## LaAuGaAl2 (Imm2), (100) surface, 4.3 Å film
WC results
remark: doubtful: it includes the strain energy of another functional's geometry
surface formation energy: 1.35 J m⁻²

## Y2Ga3Al3 (R-3m), (0001) surface, 9.3 Å film
DFT (PBEsol) results
surface formation energy: 1.18 J m⁻²

## MgYAu2(110) surface (P4/mmm, No. 123), 9.6 Å thick
r2SCAN meta-GGA results
surface formation energy: 0.90 J m⁻²

## Ag2GeTe3(010) surface (Imm2, No. 44), 13.1 Å thick
r2SCAN+SOC results
remark: doubtful: it includes the strain energy of another functional's geometry
surface formation energy: 0.21 J m⁻²

## BaIrGe (P4/nmm), (100) surface, 10.5 Å film
r2SCAN+SOC results
remark: doubtful: it includes the strain energy of another functional's geometry
surface formation energy: 0.78 J m⁻²

## Ti2TaC2N(10-10) surface (P-3m1, No. 164), 5.3 Å thick
DFT (PBEsol) results
surface formation energy: 3.81 J m⁻²

## CaCu2Si (R-3m), (11-20) surface, 8.1 Å film
r2SCAN meta-GGA results
surface formation energy: 1.21 J m⁻²

## In2PAs (Cm), (010) surface, 10.6 Å film
HSE12 results
remark: doubtful: it includes the strain energy of another functional's geometry
surface formation energy: 0.63 J m⁻²

## FeCo3Ga2(101) surface (P4/mmm, No. 123), 8.1 Å thick
r2SCAN meta-GGA results
remark: doubtful: the reference from which the result counts may be unsound
surface formation energy: 2.50 J m⁻²

## Ti2FeAl3 (P63/mmc), (10-10) surface, 4.4 Å film
DFT (PBEsol) results
surface formation energy: 1.79 J m⁻²

## perovskite ScCrO3(001) surface, 5.0 Å thick
HSE06 hybrid DFT results
remark: not the ground state
surface formation energy: 1.74 J m⁻²

## AlB2-type TiB2(10-11) surface (P6/mmm, No. 191), 12.1 Å thick
r2SCAN meta-GGA results
surface formation energy: 3.25 J m⁻²

## TlSe-type InGaTe2(100) surface, 12.4 Å thick
r2SCAN meta-GGA results
surface formation energy: 0.17 J m⁻²

## BiNbO4(010) surface (C2/c, No. 15), 16.8 Å thick
HISS+SOC results
remark: doubtful: it includes the strain energy of another functional's geometry
surface formation energy: 0.83 J m⁻²

## K2OsBr6(001) surface (C2/m, No. 12), 17.8 Å thick
PET-OMat-S (machine-learned potential) results
surface formation energy: 0.04 J m⁻²

## Ba2Sr2P2O(100) surface (I4/mmm, No. 139), 12.1 Å thick
SG4 results
remark: doubtful: it includes the strain energy of another functional's geometry
surface formation energy: 0.78 J m⁻²